crystal, symmetry, system, theory, remark, result
ZnLiNaO2, C2/m, -, DFT (r2SCAN), -, calculated largest energy gap near the Fermi level 2.292 eV; calculated energy gap between occupied and unoccupied states 2.292 eV
RuMoV, P4/nmm, "(100) slab, 7.5 Å thick layer", rev-vdW-DF2, doubtful: it includes the strain energy of another functional's geometry, E_surf 3.17 J m⁻²
Sn3AlCu4La2, C222, "Zn(Sn) (4-fold site), 1 out of 9", DFT (r2SCAN), -, substitution energy E_sub 0.55 eV
MgGePAs, I2_12_12_1, -, hybrid DFT (HSE06), -, heat of formation -0.36 eV atom⁻¹
Hg5CdTe6, P31m, -, DFT (PBEsol), -, calculated band gap 0.00 eV
CuAu4, I4/mmm, -, r2SCAN+SOC, doubtful: it includes the strain energy of another functional's geometry, heat of formation -0.03 eV atom⁻¹
ZrFeCo4, F-43m, -, hybrid DFT (HSE06), -, highest spin magnetic moment among all atomic sites 3.321 Bohr magnetons
Y2CoNi3Si4, P-4m2, -, PBEsol+DMFT, -, maximum dynamically screened moment of a d shell in the paramagnetic state 0.371 Bohr magnetons; largest unscreened (instantaneous) d-shell local moment 1.424 Bohr magnetons; quasiparticle mass enhancement factor m*/mb 1.297
Y2Mg, P4/mmm, "Ca(Y) (13-fold site), 1 out of 16", DFT (PBEsol), -, substitution energy E_sub 0.26 eV
CsAgTeS3, P21/c, "P substituting for S (site 3 of 3), 1 in 12", M11, -, calculated energy gap between occupied and unoccupied states 5.483 eV; total magnetic moment per cell 1 Bohr magnetons; highest spin magnetic moment among all atomic sites 0.315 Bohr magnetons
Ru2TaMg, Fm-3m, -, DFT (LDA), -, N(E) within ~0.4 eV of EF 0.695 states/eV per atom
Ta2WCN2, P1, "O substituting for N (site 2 of 2), 1 in 12", mBEEF, -, N(E) within ~0.4 eV of EF 0.199 states/eV per atom
ordered Zr0.5Ti0.5As, P-3m1, "(11-20) slab, 7.4 Å thick layer", SG4, -, vacuum work function 4.06 eV
Ni3TlO6, C2/m, "(010) slab, 12.7 Å thick layer", hybrid DFT (HSE06), -, valence band maximum below the vacuum level 6.42 eV
ordered Cd0.2Zn0.8Se0.8Te0.2, I-4m2, -, DFT (PBEsol), doubtful, ε(0) 11.2
Ba2LaTaO6, R-3, "Pt substituting for Ta, 1 in 4", r2SCAN+D3(BJ)-ATM, -, substitution energy E_sub 9.70 eV
chalcopyrite AgGaS2, I-42d, "Ru substituting for Ga, 1 in 10", r2SCAN+D3(BJ), -, total magnetic moment per cell 1 Bohr magnetons; highest spin magnetic moment among all atomic sites 0.602 Bohr magnetons
Ga3P2As, R3, "Sb(As) (site 1 of 2), 1 out of 4", GW (G0W0@r2SCAN), -, calculated largest energy gap near the Fermi level 1.716 eV; calculated energy gap between occupied and unoccupied states 1.716 eV
AlLa3O6, Cmc2_1, "H(O) (site 3 of 4), 1 out of 24", DFT (r2SCAN), -, total magnetic moment per cell 1 Bohr magnetons; highest spin magnetic moment among all atomic sites 0.054 Bohr magnetons
Al10CuNiMo4, Pmmm, -, SCAN+rVV10, -, N(E) within ~0.4 eV of EF 0.406 states/eV per atom
IrTa, Pmma, "Pt(Ta) (site 2 of 2), 1 out of 12", SevenNet-l3i5 (machine-learned potential), -, substitution energy E_sub -0.25 eV
SnVO2, R-3m, -, hybrid DFT (HSE06), -, magnetic moment per atom 0.50 μB per atom
ZrYGe, -, "(100)-oriented film, thickness ≈ 8 Å, indices referred to the ordered cell", HISS, -, N(E) within ~0.2 eV of EF 0.734 states/eV per atom
Mg2NiCu3, R-3m, "neutral Mg vacancy, 24-atom cell, from the pure elements", vdW-DF-cx, doubtful: it includes the strain energy of another functional's geometry, energy of formation 2.20 eV
ordered PtSe0.25S0.75, Pm-3m, -, hybrid DFT (HSE06), -, N(E) within ~0.4 eV of EF 0.360 states/eV per atom
Al6Ga3Zn2, R-3m, "V(Zn)×, 44-atom cell, chemical potentials of the pure elements", PET-MAD-S 1.6 (machine-learned potential), -, energy of formation 0.46 eV
TaNaOCl4, C2/m, -, rev-vdW-DF2, -, lowest q = 0 optical phonon frequency ν_opt (minus sign if imaginary) 19.41 1/cm
Ti2Ta3C5, R-3m, "V(C)× (next to 3 Ta and 3 Ti), 40-atom simulation cell", DFT (PBEsol), -, N(E) within ~0.4 eV of EF 0.289 states/eV per atom
ordered Mg0.4Cd0.2Zn0.4S, I-4m2, -, N12, -, calculated band gap 2.53 eV
Nb3Co8Al, Pmmm, -, DFT (PBEsol), -, magnetic moment per atom 0.03 μB per atom
Ag3CuIn3, P63/mmc, -, hybrid DFT (HSE06), doubtful, N(E) within ~0.4 eV of EF 0.281 states/eV per atom
AlCu3Ti2, P6_3/mmc, "(10-10) slab, 12.8 Å thick layer", DFT (r2SCAN), -, E_surf 1.97 J m⁻²